Computed values

substitutional fluorine impurity (F_O) in low-density (5.53 g cm⁻³) amorphous InGaZnO4, charge -1, as a fluoride ion, with two electrons trapped near it, with F bonded to In at 2.13 Å, Zn at 2.13 Å, Zn at 2.25 Å by r²SCAN (remark: a learned potential made the glass; in a larger cell the conduction band may take its electrons) -> highest local vibrational mode frequency of the defect (harmonic, frozen host) 368 cm-1, net charge on that F (Bader partitioning) -0.77 e